Within r2SCAN+U, potassium hexachloromanganate(IV) (Fm-3m, #225) is found to have a transport spin polarization for the optimal current direction of 0.0 %, a largest altermagnetic splitting between spin-up and spin-down bands of 0.00 eV and an average altermagnetic (AM) splitting of opposite-spin bands of 0.000 eV.
Within PBE, Zr2CoH5 (I4cm, #108) is found to have a density ρ of 6.05 g/cm^3, a decomposition energy (negative if stable) of 53 meV atom⁻¹, a cohesion energy of 4.01 eV per atom and a total density of states (TDOS) at E_F of 0.34 per eV per atom.
Within PBE, NaMn3O6 (C2/m, #12) is found to have a density ρ of 3.87 g/cm^3, a decomposition energy (negative if stable) of -4 meV atom⁻¹, a cohesion energy of 4.91 eV per atom and a total density of states (TDOS) at E_F of 0.62 per eV per atom.
Within PBEsol+DMFT at 600 K, manganese(III) chloride (C2/m, #12) (double counting: following, kelvin: 600) is found to have a relative spectral weight of the magnetic ions at the poorer edge of that gap of 44 %.
Cu3Pd2O5 (P42/m, #84) was studied in r2SCAN, where its magnetic moment equals 0.00 μB/atom.
Within r2SCAN, Be4ReN5 (Cc) is found to have a clamped-ion permittivity ε_∞ computed with the r2SCAN functional of 6.51.
SrOs2As2 (I4/mmm, #139) was studied in r2SCAN+rVV10, where its average volume per atom equals 19.9 Å³/atom.
Within r2SCAN+rVV10, Ba2PbI6 (P-62m) is found to have a heat of formation of -1.63 eV per atom.